[PBEsol] HfNiGeSi (Pm), +2.4% biaxial strain in the (001) plane, other dimensions held: density of electronic states g(E) within roughly 0.2 eV on either side of the Fermi level = 0.547 states/eV per atom, ⟨σ∥⟩ (tension positive) = 6.199 GPa
[r²SCAN] titanium palladium nickel silicide TiPdNi2Si4 (Pm, #6), -3% biaxial strain parallel to (001): density of electronic states g(E) within roughly 0.2 eV on either side of the Fermi level = 0.484 states/eV per atom